First-principles data

[LDA on r2SCAN+rVV10 geometries] a free-standing (10-10) film of 4 cation layers cut from hexagonal (P-3m1) La2O3, indexed on a 3.9 × 3.9 × 6.1 Å cell, 2×1 cell, with 5 H2O taken up on each face per 48 Å² cell (remark: not checked against measurements): energy referenced to the bulk hexagonal (P-3m1) phase and gaseous H2O at 0 K = -518.9 meV per cation